When the substitutionally W-doped Σ5 (310)[001] symmetric tilt GB in fcc Cu (one W atom per 0.20 nm² of boundary, pulled along its normal at 0 K with the lateral lattice held, 40-site bicrystal 3.6 Å across at its narrowest with boundaries 12 Å apart, strain counted from the clean bicrystal's length) is calculated with r²SCAN, the length of the most elongated Cu–Cu bond at the maximum stress is 3.19 Å, the radius of the largest void at peak stress, measured to the nearest nucleus is 2.2 Å and the greatest lateral slip between neighboring atoms at the critical strain (peak stress) is 0.1 Å. When Cr at the metal/ceramic-type coincidence boundary joining Cu(111) to the Si-terminated (111) face of 3C-SiC (one solute atom per 0.72 nm², matched at 13:9 surface cells, rotated by 13.9°, SiC strained by -1.4% and -1.4%) is calculated with RPBE (remark: the same calculation in r2SCAN missed its lab check; an idealized interface, with no sites tried inside the SiC; the conductor would break within itself first), the Rice-Wang change in work of separation per solute atom, solute on the Cu fracture surface (negative if embrittling) is 0.57 eV. When C on N's site next to C on N's site in Si2N2O (Cmc21) (charge 0, spin 1, about C1 symmetry, nucleus: O with 2 Si at 1.62 Å, 2.77 Å from the atom with the most spin) is calculated with HSE, the p contribution to the site's PAW-sphere spin magnetisation is 0.020 electrons. We ran rev-vdW-DF2 on an ordered monolayer of the carboxylic acid C13H10O2 (R-COOH → RCOO* + ½ H2, R = biphenyl-4-yl) on bare Au(111) (remark: this kind of calculation missed its lab check; without the herringbone reconstruction) and found that its surface coverage that minimizes the energy per molecule (out of 3.43, 3.92 and 4.58) is 4.58 molecules/nm².